| crystal | symmetry | theory | basal-plane resistivity due to electron-phonon scattering at 300 K [micro-ohm cm] | phonon-limited electrical resistivity ρc at 300 K [micro-ohm cm] | electron-phonon coupling constant λ | mean free path le of conduction electrons at 300 K [nm] |
|---|---|---|---|---|---|---|
| PdNiGe | P4/nmm, no. 129 | PBEsol | 11.59 | 12.48 | 0.119 | 25.30 |
| Ru2Pt | P63/mmc | PBEsol | 11.50 | 14.29 | 0.514 | 4.713 |